Crystal, System, Theory, Remark, IR intensity per cell with the field normal to the surface [km/mol]
bare Mo(110) surface, "band of the antisymmetric C-H stretch of CH3 bonded to In (2 modes per cell) at the reacting site after the step InMe3 → InMe2* + Me*, 1.1 nm² surface cell", r²SCAN+rVV10, not checked against measurements; the product may have lower forms, 0.4